C₇H₁₅ClN₂O (space group P2₁) was studied in r2SCAN+rVV10, where its formation energy equals -0.24 eV per atom.
FeTlBr₃ (space group Pnma) was studied in r2SCAN+U+rVV10, where its mean Bader charge (Tl) equals 0.70 e, its mean Bader charge (Fe) equals 1.24 e and its mean Bader charge (Br) equals -0.65 e.
Within hybrid DFT (HSE06), W₃Ca₃N₅ (space group P1̄) is found to have a calculated band gap with spin-orbit coupling of 0.00 eV.
Within r2SCAN+rVV10, NpBa₂Na₃S₆ (space group C2/m) is found to have a distance to the next valence band of its spin of 0.16 eV.
Within r2SCAN+rVV10, AuAgBr₄ (space group C2/c) is found to have a nearest neighbours (Au–Br) of 2.46 Å and a nearest neighbours (Ag–Br) of 2.79 Å.
RhNi₈ (space group I4/mmm) was studied in DFT (r2SCAN), where its states at the Fermi level equals 1.07 per eV per atom.
Zr₄CTe₅ (space group C2/m) was studied in r2SCAN+rVV10, where its colour CIELAB (L*) equals 68, its colour CIELAB (a*) equals -1, its colour CIELAB (b*) equals 2 and its colour CIELAB (C*) equals 2.
Within DFT (r2SCAN), Ir₃RhCa₂Si₄ (space group P4̄m2) is found to have a width of hyperbolic range of 0.00 eV and a mean interband ε2 from 800 to 2500 nm of 41.
Sr2Co2Ge2N (space group C2/m) was studied in DFT (r2SCAN), where its largest spin moment within a sphere equals 1.19 μB.
Within DFT (r2SCAN), In₂Ni₈P (space group P4/mmm) is found to have a width of hyperbolic range of 0.00 eV and a mean interband ε2 from 800 to 2500 nm of 61.
Within r2SCAN+rVV10, C₂₆H₂₀Mn₂N₄O₁₂P₂ (space group P1̄) is found to have a bulk modulus of 19 GPa.
Within DFT (r2SCAN), CrMnP2 (space group P21/m) is found to have a formation energy of -0.55 eV per atom.
Mn₂GdGe₂ (space group I4/mmm) was studied in DFT (r2SCAN), where its quadrupole coupling size (Mn) equals 3.28 MHz, its highest NQR line (Mn) equals 0.910 MHz, its field gradient Vzz (Ge) equals 9.12 ×10²¹ V/m², its field gradient's asymmetry (Ge) equals 0.19, its quadrupole coupling size (Ge) equals 43.2 MHz and its highest NQR line (Ge) equals 7.18 MHz.
Hf4MnN2 (space group Cmcm) was studied in DFT (r2SCAN), where its formation energy equals -1.14 eV per atom.
PuU₃K₄O₁₂ (space group C2/m) was studied in r2SCAN+U, where its net magnetic moment equals 0.00 μB per atom.
Experimentally, MnHAsO4(H2O) (krautite, P21/c) has a density of 3.274 g/cm³ (calculated from X-ray cell). Within r2SCAN+U+rVV10, krautite MnHAsO₄·H₂O is found to have an energy above hull of 5 meV/atom and a density of 3.36 g/cm³.
RuFe₄Mn (space group F4̄3m) was studied in DFT (r2SCAN), where its plasma frequency equals 3.46 eV, its rms Fermi velocity equals 2.79 ×10⁵ m/s, its resistivity times mean free path equals 12.7 ×10⁻¹⁶ Ω m² and its spin polarisation of current equals -23 %.
ordered Ta₀.₅Nb₂.₅Mo₂ (space group P4/mmm) was studied in DFT (r2SCAN), where its nearest neighbours (Nb–Mo) equals 2.77 Å and its nearest neighbours (Ta–Nb) equals 2.86 Å.
CrTlBrCl₂ (space group P4/mmm) was studied in r2SCAN+U+rVV10, where its site moments (Cr) equals 3.53 μB.
Cs₅S₂F (space group C2/c) was studied in r2SCAN+rVV10, where its gap slope with pressure equals 362 meV/GPa, its calculated gap slope with log volume equals -5.51 eV, its calculated least direct gap slope with log volume equals -5.51 eV and its hydrostatic bulk modulus equals 15.2 GPa.
Within r2SCAN+U, Sr4VMoO8 (space group C2/m) is found to have a net magnetic moment of 0.00 μB per atom.
Mo₃Nb₄Ti (space group Pmmm) was studied in DFT (r2SCAN), where its width of hyperbolic range equals 0.00 eV and its mean interband ε2 from 800 to 2500 nm equals 54.
Within DFT (r2SCAN), Ga₂Au₃Y₂ (space group C2/m) (remark: metallic, and in good metals electrons carry most of the heat) is found to have a bulk over shear modulus of 2.56, a longitudinal sound speed of 3.81 km/s, a transverse sound speed of 1.93 km/s, a mean sound speed of 2.16 km/s, a Debye temperature of 237 K and a minimum lattice thermal conductivity of 0.58 W/(m K).
Within DFT (r2SCAN), Fe₃Mn (space group I4/mmm) is found to have a formation energy of 0.12 eV per atom.